{"formula": "tetragonal NaLaHfZrO6", "sg": "I-4", "xc": "r2SCAN", "lattice constant a [Å]": 5.678, "lattice constant c [Å]": 8.292, "density [g/cm³]": 6.555, "mean distance to the nearest neighbour [Å]": 2.163}
{"formula": "TiVO4", "sg": "C2/c", "xc": "PBE", "magnetic moment [μB per atom]": 0.2}
{"formula": "orthorhombic ScBa2Cu3O7", "sg": "Pmmm", "case": "at 8 GPa", "xc": "PBE", "computed band gap [eV]": 0.0}
{"formula": "body-centered tetragonal Pa", "xc": "r2SCAN+SOC", "density of states within about 0.2 eV of the Fermi level [states/eV per atom]": 2.114, "mean Fermi velocity [10⁵ m/s]": 4.767}